Computed values

Within r²SCAN, trigonal RuIr2 (P-3m1, #164) is found to have an enthalpy of formation of -0.02 eV per atom.
Within r²SCAN+rVV10, monoclinic Li2MgSiTe2Se2 (Pc, #7) is found to have an enthalpy of formation of -0.92 eV per atom.
rhombohedral Sc4Hf3O12 (R3, #146) was studied in r²SCAN, where its enthalpy of formation equals -3.82 eV per atom.
Within r²SCAN, NaPdF3 (Pnma) is found to have an enthalpy of formation of -2.00 eV per atom.
orthorhombic ErNiSi (Pnma, #62) was studied in r²SCAN, where its enthalpy of formation equals -0.88 eV per atom.
orthorhombic Na2Ca(O2)2 (Fddd, #70) was studied in HSE06, where its enthalpy of formation equals -1.45 eV per atom.
triclinic Zn8FeGa3O9N3 (P1, #1) was studied in r²SCAN, where its enthalpy of formation equals -1.33 eV per atom.
Within HSE06, triclinic EuMn3InAl7Te16 (P1, #1) is found to have an enthalpy of formation of -0.67 eV per atom.
cubic Pr3Al3V2O12 (Ia-3d, #230) was studied in r²SCAN, where its enthalpy of formation equals -3.29 eV per atom.
orthorhombic LaNiC2 (Amm2, #38) was studied in optB86b-vdW, where its enthalpy of formation equals -0.32 eV per atom.
tetragonal Ta2Ru3Cd4 (I4/mmm, #139) was studied in r²SCAN, where its enthalpy of formation equals -0.22 eV per atom.
hexagonal Bi2Se3 (P63mc, #186) was studied in rev-vdW-DF2, where its enthalpy of formation equals -0.38 eV per atom. As measured, Bi2Se3 (R-3m) has a formation enthalpy of -33.45 kcal/mol (298 K, thermochemical measurement).
triclinic Fe2CoNiAs8 (P-1, #2) was studied in r²SCAN, where its enthalpy of formation equals -0.21 eV per atom.
monoclinic ordered Sn0.1Si0.9 (P21, #4) was studied in r²SCAN+rVV10, where its enthalpy of formation equals 0.05 eV per atom.
orthorhombic ZnRh4O8 (Imm2, #44) was studied in HSE06, where its enthalpy of formation equals -0.90 eV per atom.
Within r²SCAN+rVV10, orthorhombic Hg3Cd2Be5Te10 (Pna21, #33) is found to have an enthalpy of formation of -0.37 eV per atom.
NbSbO5 (Cc) was studied in HSE06, where its enthalpy of formation equals -2.01 eV per atom.
Within r²SCAN, Sc7Hg4B12 (P-6m2) is found to have an enthalpy of formation of -0.73 eV per atom.
monoclinic Li3Sr5Ag2Te5F5 (P2/c, #13) was studied in HSE06, where its enthalpy of formation equals -2.32 eV per atom.
Within PBEsol, trigonal Ti4Cd4InB6 (P3m1, #156) is found to have an enthalpy of formation of -0.68 eV per atom.
Within r²SCAN+rVV10, monoclinic SrHfSiO5 (C2/c, #15) is found to have an enthalpy of formation of -3.51 eV per atom.
Within r²SCAN, Sr10AgO2(PO4)6 (P-3) is found to have an enthalpy of formation of -3.00 eV per atom.
tetragonal KMgP (P4/nmm, #129) was studied in r²SCAN, where its enthalpy of formation equals -0.81 eV per atom.
Within HSE06, orthorhombic Mg6MnO8 (Cmcm, #63) is found to have an enthalpy of formation of -2.59 eV per atom.
Within r²SCAN, monoclinic Os4ZnAl6Si (P2, #3) is found to have an enthalpy of formation of -0.51 eV per atom.
Within r²SCAN+rVV10, trigonal BaCu2TiS4 (P3121, #152) is found to have an enthalpy of formation of -1.32 eV per atom.
triclinic Al23VTe12S24 (P1, #1) was studied in r²SCAN, where its enthalpy of formation equals -1.02 eV per atom.
monoclinic Y2Cd2(OH)6Cl3F (P21/m, #11) was studied in HSE06+D3, where its enthalpy of formation equals -1.91 eV per atom.
tetragonal Ba2Ti5O9 (P4/mmm, #123) was studied in r²SCAN, where its enthalpy of formation equals -3.14 eV per atom.
Within r²SCAN, monoclinic Na2Cu2MgZnTe4 (Pm, #6) is found to have an enthalpy of formation of -0.67 eV per atom.
Within r²SCAN, ScReN3 (Cmcm) is found to have an enthalpy of formation of -0.77 eV per atom.
Within r²SCAN+U+rVV10, rhombohedral KNiP3O9 (R3, #146) is found to have an enthalpy of formation of -2.31 eV per atom.